Calculated properties

[rev-vdW-DF2] surface reaction Rh(PF3)2* → Rh(PF3)* + PF3* on the (011) face of MnP-type RhSi (lattice axes ordered b < a < c) with Si termination and 12.6 preadsorbed Si per nm², slab cell with a surface area of 1.58 nm² (remark: the barrier may be too high, as the path starts above the reactants' lowest state; the search may have missed a lower arrangement of the layer): rhodium-phosphorus distance in the activated complex (bond being broken) = 2.83 Å, absolute value of the transition-state imaginary frequency, frozen slab = 84 1/cm, net Bader charge of the adsorbate at the transition state = -0.62 e, zero-point energy correction to the forward activation energy = -0.03 eV